Calculated properties

According to WC, V$_4$Co$_4$SiGe$_3$ [P$\bar{4}$3m] has a mean electron effective mass of 0.38 m_e. According to AM05, La2PdO2 [I4/mmm] has a mean electron effective mass of 0.56 m_e.